Q: What does r²SCAN+rVV10 give for TiMo<sub>3</sub>Al<sub>2</sub>C<sub>2</sub> [P3m1] (remark: doubtful: the k-mesh, or the interpolation on it, may be too coarse)?
A: The density of states within about 0.2 eV of the Fermi energy is 0.344 states/eV per atom.

Q: What does r2SCAN give for Hf<sub>4</sub>Zr<sub>3</sub>Sn [Pmm2]?
A: The calculated E<sub>gap</sub> is 0.0 eV.

Q: What does PBEsol give for a 2D form of Ge<sub>2</sub>PBr?
A: The cell parameter a is 3.731 Å, the unit cell dimension b is 4.416 Å, the mean NN distance is 2.480 Å, the out-of-plane distance between the outermost atoms is 8.461 Å, the shortest Br–X distance (X in the first shell) is 2.659 Å and the largest Br–ligand distance in the first coordination shell is 2.659 Å.

Q: What does r2SCAN give for MnS<sub>2</sub> [Pnnm] (-1.5% uniaxial deformation along [100])?
A: The net magnetization is 0.0 μB per atom.

Task: estimate the r²SCAN+rVV10 result for TiCrN<sub>2</sub> [P3m1] (+1.5% uniaxial deformation along [0001]).
Answer: net magnetization 0.7 μB per atom

Task: estimate the PBEsol result for ZrSi [P6<sub>3</sub>/mmc].
Answer: E − E(Pnma) 784.8 meV atom⁻¹

Q: What does SevenNet-0 (machine-learned potential) give for Mg<sub>2</sub>Zn<sub>3</sub>O<sub>5</sub> [R3m]?
A: The ΔE<sub>f</sub> is -1.9 eV/atom.

Q: What does PBE+D3(BJ) give for MoPtS4 [P2/m]?
A: The density of states within about 0.2 eV of the Fermi energy is 0.554 states/eV per atom.

Task: estimate the PBEsol result for NbZrTi2O8 [P-4m2].
Answer: maximum atom-resolved spin moment 0.294 μ_B

Task: estimate the MACE-MPA-0 (machine-learned potential) result for WGeSi [P4mm].
Answer: minimum optical phonon frequency ω<sub>min</sub> at the Γ point (imaginary modes negative) 69.50 cm-1

Q: What does PET-MAD-S 1.6+D3(BJ) (machine-learned potential) give for a sheet of Al2SeS (remark: without LO-TO splitting)?
A: The ω<sub>max</sub>(Γ) is 459 cm-1.

Task: estimate the r²SCAN+rVV10 result for trigonal VWS₂Se₂ [P3m1, No. 156].
Answer: density of states within about 0.2 eV of the Fermi energy 0.126 states/eV per atom, spin polarisation in the vicinity of the Fermi level -53.73 % and maximum atom-resolved spin moment 1.010 μ_B

Task: estimate the PW91 result for B2 MgAu [Pm-3m] (at 15 GPa).
Answer: density of states within about 0.2 eV of the Fermi energy 0.264 states/eV per atom and mean carrier speed at the Fermi energy 13.67 10⁵ m/s

Q: What does r2SCAN give for BaSrZr<sub>2</sub>O<sub>6</sub> [P4/mmm]?
A: The conduction-band effective mass is 0.51 m_e.

Q: What does SevenNet-0 (machine-learned potential) give for Ta<sub>4</sub>NiAl<sub>11</sub> [C222] (under biaxial strain of -2% in the (001) plane)?
A: The E<sub>strain</sub> is 10.14 meV atom⁻¹ and the average in-plane stress (tensile positive) is -5.621 GPa.

Q: What does r2SCAN give for L12 AuCu3 [Pm-3m] (on the lattice of PdCu3) (remark: doubtful)?
A: The mean carrier speed at the Fermi energy is 8.844 10⁵ m/s.

Task: estimate the PBEsol result for Rb<sub>2</sub>AgSbO<sub>4</sub> [P2<sub>1</sub>/m].
Answer: mass density 4.674 g/cm3, mean NN distance 2.152 Å, cell parameter a 6.331 Å, unit cell dimension b 6.059 Å, c-axis lattice parameter 8.621 Å and lattice angle β of the conventional cell 93.48 °

Q: What does rev-vdW-DF2 give for Sb<sub>4</sub>SeTe<sub>5</sub> [R-3m]?
A: The ΔE<sub>f</sub> is -0.2 eV/atom.

Q: What does r2SCAN give for NiAs-type CrSb (collinear AFM, moments changing sign from one (0001) plane to the next)?
A: The net magnetization is 0.0 μB per atom.

Q: What does PBEsol give for NbCuCo<sub>2</sub> [P4/mmm]?
A: The density of states within about 0.2 eV of the Fermi energy is 0.201 states/eV per atom and the mean carrier speed at the Fermi energy is 4.069 10⁵ m/s.

Task: estimate the PBEsol result for W<sub>3</sub>MoO<sub>12</sub> [P4mm] (under biaxial strain of +1% in the (001) plane).
Answer: atomic volume 14 A^3/atom

Task: estimate the PBEsol result for a sheet of TiVSnS6 (-2% biaxial strain in its plane).
Answer: density of states within about 0.2 eV of the Fermi energy 0.420 states/eV per atom, E<sub>strain</sub> 7.294 meV atom⁻¹ and average in-plane stress σ<sub>2D</sub> (+ tensile, − compressive) -1.859 N/m

Task: estimate the r²SCAN+D3(BJ) result for YRh3C [Pm-3m] (remark: without LO-TO splitting).
Answer: ω<sub>max</sub>(Γ) 339 cm-1

Q: What does r2SCAN give for Sn<sub>2</sub>PF [Pmn2<sub>1</sub>] (remark: doubtful: it includes the strain energy of another functional's geometry)?
A: The ΔE<sub>f</sub> is -0.8 eV/atom.